Q: What does optB88-vdW give for orthorhombic NaSbO3 (#63) ([010] axis strained uniaxially by -1%)?
A: The effective mass of electrons is 0.45 m₀.

Task: estimate the DFT (r2SCAN) result for monoclinic Ag4Cd2SiGeS8 (#6) ((001) in-plane biaxial strain of +2%, no out-of-plane cell relaxation).
Answer: effective mass of electrons 0.19 m₀

Q: What does AM05 give for monoclinic K2Li2HfS4 (#12) (remark: doubtful)?
A: The effective mass of electrons is 0.52 m₀.

Task: estimate the DFT (r2SCAN) result for rhombohedral KTlI2 (#166) (pressure: 6 GPa).
Answer: effective mass of electrons 0.66 m₀

Task: estimate the TASK result for YRhH6 (R-3m).
Answer: effective mass of electrons 0.50 m₀

Task: estimate the DFT-PBEsol result for Cs3MoO3F3 (R3).
Answer: effective mass of electrons 2.93 m₀

Task: estimate the vdW-DF-cx result for monoclinic Tl2SnF2Cl4 (#12) (+2% equibiaxial strain in (001)).
Answer: effective mass of electrons 0.88 m₀

Q: What does DFT (LDA) give for KSnAs (P63mc) (+2% biaxial strain in the (10-10) plane)?
A: The effective mass of electrons is 0.09 m₀.

Q: What does DFT (r2SCAN) give for trigonal Ca2CdO3 (#164)?
A: The effective mass of electrons is 0.41 m₀.

Q: What does DFT (r2SCAN) give for tetragonal Rb2CaSnTe4 (#121)?
A: The effective mass of electrons is 0.46 m₀.

Task: estimate the HSE06+D3 result for Xe (Fm-3m) (at 2 GPa).
Answer: effective mass of electrons 0.34 m₀

Task: estimate the DFT (r2SCAN) result for orthorhombic LiSb3O4Br2 (#38) (-2% equibiaxial strain in (100)).
Answer: effective mass of electrons 0.57 m₀